Q: What does r²SCAN+rVV10 give for a neutral N atom on C's site in clean diamond(001)-2×1 (1.01 nm² cell) (remark: a carrier lies partly on the slab's underside; a structure isn't fully relaxed; includes a rearrangement of the surface; its electronic state is in doubt; the reference's carrier lies at the surface, so it depends on that one's depth)?
A: The mean N–host bond length at a layer-3 site under a dimer row is 1.47 Å.